Calculated properties

| Formula | Symmetry | System | Theory | Remark | Result |
|---|---|---|---|---|---|
| HfZrO4 | Pc, #7 | pair made of oxygen-site carbon and zirconium-site lanthanum, polar orthorhombic phase, Hf and Zr in alternate (001) planes, charge 0, spin 1/2, on the O site with 1 Hf and 2 Zr at a mean 2.11 Å, about C1 symmetry, nucleus: O with 2 Hf at 2.15 to 2.18 Å and 2 Zr at 2.15 to 2.36 Å, 2.55 Å from the atom with the most spin | HSE | the sign means little, as η is near 1 | ¹⁷O quadrupole coupling constant -1.25 MHz; EFG asymmetry parameter η 0.90 |
| W(110) with half a monolayer of O adsorbed at three-fold hollows in a (2×1) pattern | - | surface W atom (bonded to O and 10 W, and to O and Mo of the adsorbate; 1.2 Å below the adsorbate-free surface's top heavy atom) beside reacted MoO2Cl2 (split into ClMoO2 (on W) and Cl (on W)), adsorption density 0.88 nm⁻² | r2SCAN+rVV10 | other products may be lower | W-O bond distance 2.14 angstrom; minimum W–W bond length 2.63 angstrom; upper end of the W–W bond-length range 3.14 angstrom; substrate–adsorbate bond distance d(W–O) 2.07 angstrom; substrate–adsorbate bond distance d(W–Mo) 2.55 angstrom |
| amorphous In-Ga mixed oxide with a molar In-to-Ga ratio of 1:2 | - | Ga atom (bonded to 4 O; 2.48 Å from the defect) at interstitial H (charge +1; as a hydroxyl; nearest metals Ga at 2.4 Å, Ga at 2.5 Å, In at 2.6 Å, Ga at 2.9 Å and In at 3.3 Å) | r²SCAN | such values missed their lab check; a learned potential made the glass; includes a lasting rearrangement of the glass | ⁷¹Ga quadrupolar coupling constant C_Q 24.3 MHz; EFG asymmetry parameter η 0.50 |
| β-Ga2O3 | - | pair made of gallium-site silicon and gallium-site titanium, charge +1, at a 4-fold site of Ga and a 6-fold site of Ga, Cs symmetry, local vibrational mode: the highest of 4 | HSE06 at r2SCAN's lattice | its lab check passed, but had no case like this | ν_harm 904 cm^-1 |
| cubic SrTiO3 (Pm-3m) with Nb on 3.7% of the Ti sites (6.2×10²⁰ cm⁻³) | - | periodic array of neutral dopants, at the undoped r2SCAN lattice, no spin-orbit coupling | r²SCAN | not checked against measurements; forms that distort the whole host were lower | free-electron density normalized to the dopant density (n/N_dop) 1 |
| amorphous Ta2O5 | - | reaction Ta-O + H2S → Ta-SH + H-O of one molecule with one Ta-O bond, at one 1.9 Å bond picked as typical, with the attacked Ta bonded to 6 O, and the leaving O to 2 Ta at an angle of 141° to the bond | r2SCAN+rVV10 | this method missed its lab check on reaction energies; a learned potential made the glass; other bonds change too; the search is unsure in glasses with a metal; the attacked bond doesn't fully break | reaction Gibbs energy at 25 °C and 1 bar partial pressure of each gas 2.30 eV; reaction Gibbs energy at 400 °C and 1 bar partial pressure of each gas 2.99 eV; reaction Gibbs energy at 900 °C and 1 bar partial pressure of each gas 3.88 eV |
| amorphous Y2Si2O7 | - | reaction Y-O + NH3 → Y-NH2 + H-O of one molecule with one Y-O bond, at one 2.26 Å bond picked for a low transition state and for a low product, with the attacked Y bonded to 8 O, and the leaving O to 1 Si and 2 Y at angles of 98° and 141° to the bond | r2SCAN on r2SCAN+rVV10 geometries | the same calculation in r2SCAN+rVV10 missed its lab check on reaction energies; a learned potential made the glass; other bonds change too; the search is unsure in glasses with a metal; the attacked bond doesn't fully break | net reaction energy E_rxn (reference: molecule in vacuum and empty glass matrix, negative values favorable) -0.30 eV |
| monoclinic HfO2 | P21/c | S on O's site next to a vacancy of O, on the O site with 3 Hf neighbours at a mean 2.08 Å and the O site with 3 Hf neighbours at a mean 2.08 Å, net spin 0 μB at charge +2 and 1 μB at charge +1, in a metastable form at charge +1 | HSE | it has rearranged away from the named sites | offset ΔQ of the potential energy curve minima for charge states +2 and +1 4.16 amu^½ Å; maximum displacement of any atom between the q = +2 and q = +1 geometries 0.29 angstrom |
| reaction Ir(MeCp)(cod)* + O* → Ir(cod)* + cyclo[C(CH3)CH(O)CHCHCH]* on Ir(100) | - | cod: 1,5-cyclooctadiene | rev-vdW-DF2 | this method missed its lab check; the path may rise further; only an estimate, as no saddle converged; the top lies below the separated reactants or products | E_a relative to separately adsorbed reactants -0.10 eV |
| selenium vacancy with an added fluorine atom near the interface of amorphous HfO2 on monolayer WSe2 | - | d = 1.6 Å from interface 1 into ML WSe2 | r2SCAN+rVV10 | one site in one model; includes a wider rearrangement of the stack; its depth differs with its charge; not checked against measurements | F binding energy at fixed charge state q = -2 (free-atom reference, positive = bound) 6.23 eV |
| Mo(HBr)NBr3 adsorbate on the mixed molybdenum/nitrogen termination of beta-Mo2N(001) | - | - | r2SCAN+rVV10//rev-vdW-DF2 | the same calculation in rev-vdW-DF2 missed its lab check; some starts fell apart, so it may be short-lived | reaction energy to form it from solid molybdenum and gaseous HBr, NH3 and H2 -6.34 eV |
| the gas-phase oxidative addition RhH(PF3)3 + SiH2Cl2 → RhH(SiH2Cl)Cl(PF3)3 | - | - | transition-state theory with Eckart tunneling on PW6B95-D3(BJ)//ωB97X-D3(BJ) | the same calculation in ωB97M-V missed its lab check on rates; may be far slower at low pressure | log₁₀ of the second-order rate constant (cm³ molecule⁻¹ s⁻¹) in the infinite-pressure limit at 100 °C -20.1; log₁₀ of the second-order rate constant (cm³ molecule⁻¹ s⁻¹) in the infinite-pressure limit at 200 °C -19.3; log₁₀ of the second-order rate constant (cm³ molecule⁻¹ s⁻¹) in the infinite-pressure limit at 300 °C -18.7; log₁₀ of the second-order rate constant (cm³ molecule⁻¹ s⁻¹) in the infinite-pressure limit at 400 °C -18.3 |